Simulation summary

compound	case	functional	remark	harmonic frequency ω [1/cm]
α-cristobalite SiO2(101) with 4.9 single silanols per nm²	band of the bend of OH bonded to Hf (mixed with the torsion of OH bonded to Si; one mode per cell) at the reacting site after the step Hf-O-H* + ZrCl4 → Hf-O-ZrCl3* + HCl (earlier: HfCl4 binds at O-H and loses Cl as HCl, then H2O replaces the grafted group's Cl with OH, releasing HCl (three times)), 1.6 nm² cell	PBEsol	such values missed their lab check in r2SCAN+rVV10; the product may have lower forms	490